In experiments on CdS (P63mc), the thermal conductivity is 0.2 W/(cm K) (300 K). When hawleyite (cadmium monosulfide) (temperature: 300, grain: 50) is calculated with Boltzmann equation in r²SCAN, the BTE-calculated mean phonon thermal conductivity κph at 300 K using the r²SCAN functional is 14.92 W m⁻¹ K⁻¹, the lowest principal lattice thermal conductivity at 300 K from the phonon Boltzmann equation with r2SCAN force constants is 14.92 W m⁻¹ K⁻¹, the κL anisotropy (max/min) at 300 K from the r²SCAN phonon BTE is 1.00, the mean phonon Γ/ω at 300 K (r2SCAN BTE) is 0.80 %, the coherence fraction κC/(κP + κC) at 300 K from r2SCAN BTE calculations is 0.70 % and the direction-averaged κL (r2SCAN, 300 K, 50 nm grains) is 4.8 W m⁻¹ K⁻¹.